Simulation summary

r²SCAN+rVV10 gives C20H23N3O7 in P1, No. 1 a mean net atomic charge of C from Bader analysis of 0.38 e, a mean net atomic charge of H from Bader analysis of 0.21 e, a mean net atomic charge of O from Bader analysis of -1.25 e and a mean net atomic charge of N from Bader analysis of -1.27 e.